formula	symmetry	theory	result	observed
cubic perovskite lead titanate	-	DFT-HSE06	calculated smallest direct gap 2.73 eV; mass per unit volume 8.34 g/cm³; formation energy ΔE_cp relative to the most competing phases 46 meV atom⁻¹	PbTiO3 (tetragonal, P4mm): density 7.999 g/cm³ (single crystal)
half-Heusler ScNiSb	F-43m	DFT-HSE06	calculated smallest direct gap 1.55 eV	-
tungsten oxytribromide	P4₂/mnm	DFT-HSE06	calculated smallest direct gap 1.16 eV	-
Pb₂CaS₃	P3̄m1	DFT-HSE06	calculated smallest direct gap 1.69 eV; calculated E_g (with SOC) 1.22 eV	-
ordered Cs₀.₅Li₀.₅Cl	C2/c	DFT-PBEsol	calculated smallest direct gap 5.16 eV	-
CsBH4	F-43m	DFT-HSE06	calculated smallest direct gap 6.91 eV	-
Hg₂AsI	Pmma	DFT-HSE06	calculated smallest direct gap 1.01 eV	-
Th₃AgAsO₅	P4/nmm	DFT-HSE06	calculated smallest direct gap 0.95 eV	-